Calculated properties

hydrogenated amorphous silicon carbide (a-SiC:H, 42 at.% H, Si40C44H60 cell), reaction Si-C + H2S → Si-SH + H-C of one molecule with one Si-C bond, at one 1.9 Å bond picked for a low transition state, with the attacked Si bonded to 4 C, and the leaving C to 4 Si at angles of 86°, 121° and 122° to the bond | transition-state theory on r2SCAN+rVV10 (remark: not checked against measurements; the glass is a bond-switching model; may be several orders of magnitude too high; rough, as the saddle's unstable mode wasn't resolved; no tunnelling or back reaction) | log10 of the first-order rate constant in s⁻¹ at 25 °C for a molecule adjacent to the bond: -5.4 | base-10 logarithm of the per-bond reaction rate in s⁻¹ under equilibrium with the gas phase (p = 1 bar, T = 25 °C): -19.5
MoSi2 (space group I4/mmm, #139), S_{i} center, under 1 bar of S2, if no compound forms | RPBE on rescaled r2SCAN geometries (remark: not checked against measurements) | log₁₀ solubility of S (S/host atomic ratio) at 100 °C: -83.5 | log₁₀ solubility of S (S/host atomic ratio) at 400 °C: -48.4 | log₁₀ solubility of S (S/host atomic ratio) at 800 °C: -32.1
β-Ga2O3:Ta (C2/m) with [Ta] = 3.2×10²¹ cm⁻³ (8.33% of the Ga sites), periodic array of neutral dopants, site beside 6 O, at the undoped r2SCAN lattice, site symmetry m, no spin-orbit coupling | HSE06 on r2SCAN geometries (remark: not checked against measurements; dopant states pin the Fermi level, so the carrier count is an estimate) | lowest maj.-spin Ta d-level centroid in the CB, E − E_VBM: 5.78 eV | bottom of the lowest-lying majority-spin tantalum d band in the conduction band above the valence-band edge: 5.56 eV | lowest majority-spin Ta d CB resonance, upper edge above Ev: 5.90 eV | electron occupancy of the lowest spin-up (majority) Ta d level in the conduction band: 33 % | Ta character of the lowest majority spin Ta d-derived conduction-band level: 74 %
diamond-cubic Ge (space group Fd-3m, #227), V_{Ge}-H_{i} pair, at the measured lattice, charge 0, spin 1/2, about Cs symmetry, nucleus: Ge with 4 Ge at 2.45 Å, 4.14 Å from the atom with the most spin | PBEsol on HSE06 geometries (remark: probably depends on the cell's size; sensitive to the k-mesh) | net unpaired spin inside the atomic Voronoi polyhedron: 0.027 electrons